Simulation summary

Ba2ZnGe (Amm2) was studied in MACE-MPA-0 (machine-learned potential), where its formation energy from the elements equals -0.4 eV atom⁻¹.
Fe3Ni3Zn2C2 (Fmmm) was studied in PBEsol, where its formation energy from the elements equals -0.1 eV atom⁻¹.
Within RPA@r2SCAN, SrH2PbO2Cl2 (Cm) is found to have a formation energy from the elements of -1.8 eV atom⁻¹.
cubic dititanium carbide was studied in r2SCAN, where its formation energy from the elements equals -0.8 eV atom⁻¹.
Zr4AsN2S (P-6m2) was studied in PBEsol, where its formation energy from the elements equals -1.7 eV atom⁻¹.
CaMgZn2Al2 (P-3m1) was studied in MS2 (remark: doubtful: it includes the strain energy of another functional's geometry), where its formation energy from the elements equals -0.2 eV atom⁻¹.
Cd4HgZnTe6 (P3m1) was studied in optB88-vdW (remark: doubtful: it includes the strain energy of another functional's geometry), where its formation energy from the elements equals -0.3 eV atom⁻¹.
HfNbAsP (P-6m2) was studied in MACE-MPA-0 (machine-learned potential), where its formation energy from the elements equals -0.9 eV atom⁻¹.
InGaAl2N3P (Pm) was studied in r2SCAN, where its formation energy from the elements equals -0.6 eV atom⁻¹.
Y2AuPd (Fm-3m) was studied in PET-MAD-S 1.6 (machine-learned potential), where its formation energy from the elements equals -0.9 eV atom⁻¹.
Within SCAN+rVV10, tetragonal BiOCl (P4/nmm) is found to have a formation energy from the elements of -1.4 eV atom⁻¹. Experiment gives it a formation enthalpy of -371 kJ/mol, or -1.28 eV/atom (298 K).
Ge2Te3 (P-31m) was studied in PET-MAD-S 1.6 (machine-learned potential) (remark: doubtful: it includes the strain energy of another functional's geometry), where its formation energy from the elements equals 0.0 eV atom⁻¹.
AgGa2AsTe2 (I-4m2) was studied in HSE06, where its formation energy from the elements equals -0.4 eV atom⁻¹.
Within PBEsol, MgCo2P2 (I4/mmm) is found to have a formation energy from the elements of -0.7 eV atom⁻¹.
Within LDA, ZrTiS4Br3Cl (P1) (remark: doubtful: it includes the strain energy of another functional's geometry) is found to have a formation energy from the elements of -1.4 eV atom⁻¹.
Within PBEsol, LaPdNiZn (R3m) is found to have a formation energy from the elements of -0.5 eV atom⁻¹.